First-principles data

Compound	Case	Method	Remark	Result
hydroxylated monoclinic ZrO2(-111), with 4.5 bridging OH per nm², carrying the product of MoCl5 → MoCl4* + Cl*	reaction MoCl4* + H2 → MoHCl3* + HCl, 1.33 nm² surface unit cell, gas-phase pressure of 10 Pa	transition-state theory on optB88-vdW//r²SCAN+rVV10	not checked against measurements; the precursor's own reaction is doubtful; the reference surface relaxed to a lower form; with estimated vibrations	Arrhenius activation energy of desorption of the gaseous product (250 °C) 0.29 eV; log10 of the rate constant of desorption of the gaseous product in s⁻¹ (250 °C) 13.0
isolated S⁰–Sr⁰ atom pair	lowest-energy electronic state found	scalar-relativistic r²SCAN	-	energy of the next electron configuration found above the lowest (0.7 Å apart) 0.07 eV; energy of the next electron configuration found above the lowest (0.8 Å apart) 0.78 eV; energy of the next electron configuration found above the lowest (0.9 Å apart) 0.67 eV; energy of the next electron configuration found above the lowest (1 Å apart) 0.36 eV; energy of the next electron configuration found above the lowest (1.1 Å apart) 0.73 eV; energy of the next electron configuration found above the lowest (1.2 Å apart) 0.23 eV